DFT results

Crystal	Space group	System	Method	Result
Nb5S4	I4/m	substitutional Te on the S site, 1 of 12 replaced	HSE06	density of states within about 0.4 eV of the Fermi level 0.371 states/eV per atom
YScGa	P4/nmm	-	PBEsol	density of states within about 0.4 eV of the Fermi level 1.267 states/eV per atom
Y4FeGe8	Pmm2	neutral native Ge interstitial, 26-atom simulation cell, with respect to the elemental phases	PET-OMat-S (machine-learned potential)	formation energy 0.83 eV
Ti2Ni3Cu3	R32	-	r2SCAN	lattice constant a 6.775 Å; lattice constant c 7.358 Å; density 7.877 g/cm³; mean distance to the nearest neighbour 2.384 Å; shortest distance between two atoms 2.339 Å